Simulation summary

We ran r2SCAN on MgAu5In2 (space group I4/mmm) and found that its mean Bader charge on magnesium atoms is 1.65 e, its mean Bader charge on gold atoms is -0.61 e and its mean Bader charge on indium atoms is 0.70 e.

When YTiTaIr2 (space group I-4m2) is calculated with r2SCAN, the mean Bader charge on yttrium atoms is 1.76 e, the mean Bader charge on titanium atoms is 1.41 e, the mean Bader charge on tantalum atoms is 1.14 e and the mean Bader charge on iridium atoms is -2.16 e.

When NbS4 (space group C2/c) is calculated with r2SCAN+rVV10, the mean Bader charge on niobium atoms is 1.70 e and the mean Bader charge on sulfur atoms is -0.42 e.

We ran r2SCAN on EuCd2P2 (space group P-3m1) and found that its mean Bader charge on europium atoms is 1.41 e, its mean Bader charge on cadmium atoms is 0.55 e and its mean Bader charge on phosphorus atoms is -1.25 e.

We ran r2SCAN+U on MnIn(BF4)2 (space group P-3m1) and found that its mean Bader charge on manganese atoms is 1.41 e, its mean Bader charge on indium atoms is 0.50 e, its mean Bader charge on boron atoms is 2.52 e and its mean Bader charge on fluorine atoms is -0.87 e.

We ran r2SCAN+rVV10 on (C4N4S4Cl2)(PF6) (space group C2/c) and found that its mean Bader charge on carbon atoms is 0.66 e, its mean Bader charge on phosphorus atoms is 4.00 e, its mean Bader charge on nitrogen atoms is -0.99 e, its mean Bader charge on sulfur atoms is 0.63 e, its mean Bader charge on chlorine atoms is -0.11 e and its mean Bader charge on fluorine atoms is -0.83 e.

When CrFeAl2 (space group Fm-3m) is calculated with r2SCAN, the mean Bader charge on chromium atoms is -0.43 e, the mean Bader charge on iron atoms is -2.03 e and the mean Bader charge on aluminum atoms is 1.23 e.

When FeCo2Al4 (space group I4/mmm) is calculated with r2SCAN, the mean Bader charge on iron atoms is -2.45 e, the mean Bader charge on cobalt atoms is -2.20 e and the mean Bader charge on aluminum atoms is 1.71 e.